At the r²SCAN level, scandium hafnium carbide (ScHf2C3) (#164) shows a volume per atom of 12.6 Å³/atom.
According to r2SCAN+U, Na2USe3 (C2/m) has a volume per atom of 26.5 Å³/atom.
According to r²SCAN, Sr2Ag5Al5 intermetallic (#47) has a volume per atom of 20.4 Å³/atom.
According to r²SCAN, manganese nickel germanide (MnNi15Ge4) (#123) has a volume per atom of 11.1 Å³/atom.